First-principles data

Fe6Co2Pt3Ni (Amm2), +2.25% biaxial strain in the (100) plane by WC -> magnetic moment per atom 1.80 μB/atom
AlRuBi₂O₆ (R3̄) by r²SCAN -> average volume per atom 11.7 Å³ per atom
Ga₂ZnCu₂S₅ (Cm), +1.2% isotropic strain within the (010) plane by r²SCAN -> unit cell dimension a 19.73 Å, lattice parameter b 3.714 Å, unit-cell edge length c 5.419 Å, D_calc 4.282 g/cm^3, average nearest-neighbor distance 2.289 Å, shortest bond length from Ga to its first coordination sphere 2.267 Å
K2NiF4-type Ca₂GeO₄, -0.75% isotropic strain within the (100) plane by LDA -> directionally averaged hole effective mass (harmonic mean) 1.217 m₀
NiLaAs₂ (P4/nmm), +1% isotropic strain within the (001) plane by r2SCAN+SOC -> theoretical band-gap energy 0.00 eV
CaMn3SiGe3O12 (R-3) by r²SCAN (remark: not the ground state) -> average volume per atom 9.6 Å³ per atom
RuZrSi (P6̄2m) by PBEsol -> ΔH_f -0.99 eV per atom
Al₃Ga₃P₄As₂ (P3m1) by HSE06 -> Debye temperature Θ_D from the average sound velocity 444.5 K
SnGa₆Ag (Cmmm), P4/mmm ordering by PBEsol -> average volume per atom 18.7 Å³ per atom
MnScF₅ (C2/c) by r²SCAN -> magnetic moment per atom 0.71 μB/atom
Li2LaYS4 (I-4m2) by HSE06 -> ΔH_f -2.01 eV per atom
wurtz-stannite CdCu₂SiS₄, +1.5% isotropic strain within the (010) plane by SevenNet-l3i5 (machine-learned potential) -> total energy per atom referenced to zero strain 3.063 meV/atom, avg. in-plane stress (+ = tension) 1.668 GPa